First-principles data

| crystal | system | method | remark | result |
|---|---|---|---|---|
| non-crystalline In-Ga oxide of metal composition In:Ga = 1:1 | Ga atom (bonded to 4 O; to 5 O without the defect; 2.47 Å from the defect) at an O vacancy holding one H (charge -1; as H on metal; the missing O was bonded to 2 In and 2 Ga; nearest metals Ga at 2.3 Å, In at 2.3 Å, Ga at 2.5 Å, In at 2.7 Å and Ga at 2.8 Å) | LAK on r2SCAN geometries | such values missed their lab check; a learned potential made the glass; it may ionize in a larger cell; metals trap two of the electrons, and in HSE06 such forms are almost never as stable as charge +1 | ⁷¹Ga quadrupole coupling C_Q (eQV_zz/h) 34.6 MHz |
| amorphous 3:1:1 indium-gallium-zinc oxide | Ga atom (neighbours O at 1.86, 1.96, 1.97 and 2.31 Å; H at 1.55 Å; nearest metal Zn at 2.84 Å; 1.55 Å from the defect) at an O vacancy holding two H (charge 0; as two H on metals; the missing O was bonded to 1 In and 2 Ga; nearest metals Ga at 2.0 Å, Ga at 2.2 Å, In at 2.7 Å, In at 3.4 Å and In at 3.6 Å) | r²SCAN | such values missed their lab check; a learned potential made the glass | ⁷¹Ga quadrupole coupling C_Q (eQV_zz/h) -35.2 MHz; η (EFG) 0.35 |
| amorphous 2:1:1 indium-gallium-zinc oxide | Ga atom (neighbours O at 1.82, 1.84 and 1.90 Å; H at 1.60 Å; nearest metal Ga at 3.06 Å; 1.6 Å from the defect) at an O vacancy holding one H (charge -1; as H on metal; the missing O was bonded to 2 In and 1 Ga; nearest metals In at 2.0 Å, In at 2.1 Å, Ga at 2.1 Å, Zn at 2.7 Å and Zn at 3.2 Å) | HSE06 on r2SCAN geometries | such values missed their lab check; a learned potential made the glass; it may ionize in a larger cell; metals trap two of the electrons, and in HSE06 such forms are almost never as stable as charge +1 | ⁷¹Ga quadrupole coupling C_Q (eQV_zz/h) -16.8 MHz; η (EFG) 0.81 |
| non-crystalline Ga-Zn oxide of metal composition Ga:Zn = 2:1 | Ga atom (bonded to 4 O at 1.81 to 1.87 Å) (the 3rd highest in coupling of 4 such), defect-free, quenched sample 6 | r²SCAN | such values missed their lab check; a learned potential made the glass | ⁷¹Ga quadrupole coupling C_Q (eQV_zz/h) -13.6 MHz; η (EFG) 0.46 |
| amorphous InGaZnO4 with a low mass density of 4.75 g cm⁻³ | Ga atom (neighbours O at 1.81, 1.84 and 1.92 Å; H at 1.63 Å; nearest metal Zn at 2.95 Å; 1.63 Å from the defect) at an O vacancy with one H 4.1 Å away (charge +1; as H on metal; the missing O was bonded to 2 Ga and 1 Zn; the metals nearest to the vacant site are Zn at 2.0 Å, Ga at 2.5 Å, Ga at 3.3 Å, In at 3.6 Å and In at 3.7 Å) | LAK on r2SCAN geometries | such values missed their lab check; a learned potential made the glass; includes a lasting rearrangement of the glass | ⁷¹Ga quadrupole coupling C_Q (eQV_zz/h) -19.5 MHz; η (EFG) 0.82 |
| Ga2O3 (amorphous) | Ga atom (bonded to 4 O; to 5 O without the defect; 2.76 Å from the defect) at interstitial H (charge +1; as a hydroxyl; nearest metals Ga at 2.5 Å, Ga at 2.5 Å, Ga at 2.6 Å, Ga at 2.8 Å and Ga at 2.8 Å) | LAK on r2SCAN geometries | such values missed their lab check; a learned potential made the glass | ⁷¹Ga quadrupole coupling C_Q (eQV_zz/h) 19.0 MHz |
| amorphous 2:3:1 indium-gallium-zinc oxide | Ga atom (bonded to 4 O at 1.81 to 1.92 Å), defect-free, quenched sample 7 | r²SCAN | such values missed their lab check; a learned potential made the glass | ⁷¹Ga quadrupole coupling C_Q (eQV_zz/h) 15.6 MHz; η (EFG) 0.52 |
| non-crystalline In-Ga oxide of metal composition In:Ga = 1:5 | Ga atom (bonded to 5 O; 3.87 Å from the defect) at an O vacancy holding two H (charge 0; as two H on metals; the missing O was bonded to 1 In and 2 Ga; nearest metals Ga at 2.0 Å, In at 2.0 Å, Ga at 2.4 Å, Ga at 3.0 Å and Ga at 3.2 Å) | LAK on r2SCAN geometries | such values missed their lab check; a learned potential made the glass | ⁷¹Ga quadrupole coupling C_Q (eQV_zz/h) 11.8 MHz |
| non-crystalline Ga-Zn oxide of metal composition Ga:Zn = 5:1 | Ga atom (bonded to 4 O at 1.75 to 1.91 Å), defect-free, quenched sample 4 | HSE06 on r2SCAN geometries | such values missed their lab check; a learned potential made the glass | ⁷¹Ga quadrupole coupling C_Q (eQV_zz/h) -27.1 MHz |
| amorphous Ga-Zn oxide (Ga:Zn = 1:2) | Ga atom (neighbours O at 1.87, 1.90, 2.04 and 2.04 Å; H at 1.66 Å; nearest metal Zn at 2.96 Å; 1.66 Å from the defect) at interstitial H (charge -1; as H on metal; nearest metals Ga at 1.7 Å, Zn at 1.7 Å, Ga at 2.6 Å, Zn at 2.9 Å and Zn at 3.3 Å) | LAK on r2SCAN geometries | such values missed their lab check; a learned potential made the glass; usually not the lowest form at this charge | ⁷¹Ga quadrupole coupling C_Q (eQV_zz/h) -7.3 MHz; η (EFG) 0.58 |
| amorphous In-Ga-Zn oxide (In:Ga:Zn = 1:4:1) | Ga atom (neighbours O at 1.86, 1.87, 1.95 and 2.17 Å; H at 1.75 Å; nearest metal Ga at 2.93 Å; 1.75 Å from the defect) at an O vacancy holding one H (charge +1; as H on metal; the missing O was bonded to 1 In, 1 Ga and 1 Zn; nearest metals Ga at 1.9 Å, In at 2.2 Å, Zn at 2.2 Å, Ga at 3.4 Å and Ga at 3.6 Å) | r²SCAN | such values missed their lab check; a learned potential made the glass | ⁷¹Ga quadrupole coupling C_Q (eQV_zz/h) 22.2 MHz; η (EFG) 0.78 |
| non-crystalline Ga-Zn oxide of metal composition Ga:Zn = 1:1 | Ga atom (with a share of the trapped electrons; neighbours O at 1.85, 1.86 and 2.13 Å; nearest metal Ga at 2.41 Å; 2.76 Å from the defect) at interstitial H (charge -1; as a hydroxyl; nearest metals Zn at 2.2 Å, Zn at 2.5 Å, Ga at 2.7 Å, Ga at 2.8 Å and Ga at 3.0 Å) | LAK on r2SCAN geometries | such values missed their lab check; a learned potential made the glass; metals trap two of the electrons | ⁷¹Ga quadrupole coupling C_Q (eQV_zz/h) 35.6 MHz; η (EFG) 0.73 |
| amorphous In-Ga-Zn oxide (In:Ga:Zn = 3:2:1) | Ga atom (neighbours O at 1.88, 1.94, 1.99, 2.14 and 2.19 Å; H at 1.73 Å; nearest metal In at 2.89 Å; 1.73 Å from the defect) at interstitial H (charge -1; as H on metal; nearest metals Ga at 1.7 Å, Ga at 1.9 Å, Ga at 2.8 Å, Ga at 2.9 Å and In at 3.3 Å) | r²SCAN | such values missed their lab check; a learned potential made the glass; usually not the lowest form at this charge | ⁷¹Ga quadrupole coupling C_Q (eQV_zz/h) -20.4 MHz; η (EFG) 0.41 |
| non-crystalline In-Ga oxide of metal composition In:Ga = 1:2 | Ga atom (bonded to 5 O; 3.87 Å from the defect) at an O vacancy with one H 2.3 Å away (charge -1; as H on metal; the missing O was bonded to 1 In and 3 Ga; the metals nearest to the vacant site are Ga at 1.6 Å, Ga at 1.7 Å, Ga at 2.3 Å, In at 2.7 Å and Ga at 3.3 Å) | LAK on r2SCAN geometries | such values missed their lab check; a learned potential made the glass; metals trap two of the electrons, and in HSE06 such forms are almost never as stable as charge +1 | ⁷¹Ga quadrupole coupling C_Q (eQV_zz/h) 12.4 MHz |
| amorphous 1:2:1 indium-gallium-zinc oxide | Ga atom (bonded to 4 O; 3.49 Å from the defect) at an O vacancy holding two H (charge +2; as one H on metal and a hydroxyl; the missing O was bonded to 2 In, 1 Ga and 1 Zn; nearest metals Zn at 2.0 Å, In at 2.2 Å, In at 2.3 Å, Ga at 2.5 Å and In at 3.4 Å) | r²SCAN | such values missed their lab check; a learned potential made the glass | ⁷¹Ga quadrupole coupling C_Q (eQV_zz/h) 5.9 MHz; η (EFG) 0.73 |
| amorphous In-Ga-Zn oxide (In:Ga:Zn = 1:3:6) | Ga atom (bonded to 4 O; 3.45 Å from the defect) at an O vacancy holding one H (charge -1; as H on metal; the missing O was bonded to 2 Ga and 2 Zn; nearest metals Zn at 1.8 Å, Zn at 2.2 Å, Ga at 2.7 Å, Ga at 3.1 Å and Ga at 3.4 Å) | HSE06 on r2SCAN geometries | such values missed their lab check; a learned potential made the glass; it may ionize in a larger cell; metals trap two of the electrons, and in HSE06 such forms are almost never as stable as charge +1 | ⁷¹Ga quadrupole coupling C_Q (eQV_zz/h) 19.2 MHz |